DFT results

The etch reaction AlF3(s) + 3 HCOOH(g) → Al(HCOO)3(g) + 3 HF(g) of AlF3 bulk phase (R-3c) was studied in HSE06-D3(BJ)//r2SCAN+rVV10 (remark: only r2SCAN+rVV10 has a lab check's verdict), where its overall reaction energy per atom removed equals 2.98 eV.
Within ωB97M-V//r2SCAN+rVV10, the reaction Hf* + 4 F* + 2 PEt3(g) → Hf vacancy + HfF4(PEt3)2(g) at a top Hf atom (originally bonded to 6 F) on HfF4 (100) surface (cell area 1.52 nm²) (remark: not checked against measurements) is found to have an overall reaction energy per atom removed of 1.79 eV.
Within ωB97M-V//r2SCAN+rVV10, the reaction Ga* + 3 F* + 3 Hhfac(g) → Ga vacancy + Ga(hfac)3(g) + 3 HF(g) at a top Ga atom (originally bonded to 5 F) on amorphous GaF3 (1.39 nm² cell) (remark: r2SCAN+rVV10 missed its lab check on which materials etch; one site of one small amorphous model) is found to have an overall reaction energy per atom removed of 1.38 eV.
The reaction Hf* + 4 F* + 2 Al(CH3)3(g) → Hf vacancy + HfF2(CH3)2(g) + 2 AlF(CH3)2(g) at a top Hf atom (originally bonded to 6 F) on HfF4 (100) surface (cell area 1.52 nm²) was studied in ωB97M-V//r2SCAN+rVV10 (remark: r2SCAN+rVV10 missed its lab check on which materials etch), where its overall reaction energy per atom removed equals 4.01 eV.
Within rev-vdW-DF2//r2SCAN+rVV10, the etch reaction LiF(s) + H(Me2amd)(g) → Li(Me2amd)(g) + HF(g) (Me2amd = N,N'-dimethylacetamidinate) of bulk LiF (Fm-3m) (remark: only r2SCAN+rVV10 has a lab check's verdict) is found to have an overall reaction energy per atom removed of 3.20 eV.
The etch reaction SrF2(s) + 2 H2(g) → SrH2(g) + 2 HF(g) of SrF2 bulk phase (Fm-3m) was studied in r2SCAN+rVV10, where its overall reaction energy per atom removed equals 9.30 eV.
Within rev-vdW-DF2//r2SCAN+rVV10, the etch reaction Ru(s) + CO(g) → Ru(CO)(g) of bulk Ru (P63/mmc) (remark: only r2SCAN+rVV10 has a lab check's verdict) is found to have an overall reaction energy per atom removed of 4.38 eV.
The reaction Zn* + 2 F* + 2 HCl(g) → Zn vacancy + ZnCl2(g) + 2 HF(g) at a top Zn atom (originally bonded to 5 F) on ZnF2 (110) surface (cell area 1.65 nm²) was studied in ωB97M-V//r2SCAN+rVV10 (remark: r2SCAN+rVV10 missed its lab check on which materials etch), where its overall reaction energy per atom removed equals 2.50 eV.